DFT results

WC gives Ni2CuSb in P4/mmm an electronic DOS in a window of about ±0.2 eV centered on the Fermi energy of 0.767 states/eV per atom and a mean Fermi velocity ⟨vF⟩ of 3.853 10⁵ m/s.

r²SCAN gives Ga5N3As2 in R3m (using the Ga5N3P2 cell parameters) an electronic DOS in a window of about ±0.2 eV centered on the Fermi energy of 0.047 states/eV per atom.

HSE predicts that Al5Ti4Pt in P4/m (+2.4% strain applied along the [001] axis) has an electronic DOS in a window of about ±0.2 eV centered on the Fermi energy of 0.354 states/eV per atom.

GGA-PBEsol predicts that Y3AsS in P21/m has an electronic DOS in a window of about ±0.2 eV centered on the Fermi energy of 0.715 states/eV per atom.

OFR2 predicts that Ga2NiMgCa in P4/mmm (at a pressure of 3 GPa) has an electronic DOS in a window of about ±0.2 eV centered on the Fermi energy of 0.464 states/eV per atom.

r²SCAN predicts that Cu2SiTe3 in Imm2 (at a pressure of 2 GPa) has an electronic DOS in a window of about ±0.2 eV centered on the Fermi energy of 0.109 states/eV per atom, a GH of 28.20 GPa, an isotropic Young's modulus in the Voigt–Reuss–Hill (VRH) scheme of 74.34 GPa, a Hill-averaged Poisson ratio of 0.318, a longitudinal wave speed cL in a polycrystal of 4.230 km s⁻¹ and a transverse sound velocity vt of the polycrystalline aggregate of 2.185 km s⁻¹.

revTPSS predicts that AgCu3Zr2Ge4 in C222 (using the Zr2Cu3AgSi4 cell parameters) has an electronic DOS in a window of about ±0.2 eV centered on the Fermi energy of 0.274 states/eV per atom.

DFT-LDA predicts that Zn2CuCaSe4 in I-42m has an electronic DOS in a window of about ±0.2 eV centered on the Fermi energy of 0.933 states/eV per atom.

GGA-PBEsol predicts that NiAu in R-3m has an electronic DOS in a window of about ±0.2 eV centered on the Fermi energy of 1.298 states/eV per atom, a mean Fermi velocity ⟨vF⟩ of 2.901 10⁵ m/s, a spin polarization around the Fermi energy of -65.87 % and a maximum local spin moment of 0.422 Bohr magnetons.

HISS gives Pt6CrV in P-6m2 (remark: doubtful: the cells may be in different spin or electronic states, so their differences needn't come from the stated change) an electronic DOS in a window of about ±0.2 eV centered on the Fermi energy of 0.474 states/eV per atom.

GGA-PBEsol predicts that AgNi2Sc3 in P4/mmm (+2.4% isotropic strain within the (100) plane) has an electronic DOS in a window of about ±0.2 eV centered on the Fermi energy of 0.756 states/eV per atom, an E_strained − E_unstrained of 7.439 meV/atom and a ⟨σ∥⟩ (tension positive) of 3.140 GPa.

optB88-vdW gives Ti2WSi2C5 in R3m an electronic DOS in a window of about ±0.2 eV centered on the Fermi energy of 0.341 states/eV per atom.

r²SCAN+rVV10 predicts that SnAlNb6C2 in Fm-3m has an electronic DOS in a window of about ±0.2 eV centered on the Fermi energy of 1.396 states/eV per atom.

r²SCAN predicts that Ti3TaAl2C2 in P3m1 (+0.75% biaxial strain in the (10-10) plane) has an electronic DOS in a window of about ±0.2 eV centered on the Fermi energy of 0.345 states/eV per atom, an E_strained − E_unstrained of 1.697 meV/atom and a ⟨σ∥⟩ (tension positive) of 2.681 GPa.

DFT-LDA predicts that GaBiAs2 in R3m has an electronic DOS in a window of about ±0.2 eV centered on the Fermi energy of 0.281 states/eV per atom and a mean Fermi velocity ⟨vF⟩ of 5.095 10⁵ m/s.

HISS predicts that CaLaAu2Pb2 in P-3m1 has an electronic DOS in a window of about ±0.2 eV centered on the Fermi energy of 0.315 states/eV per atom.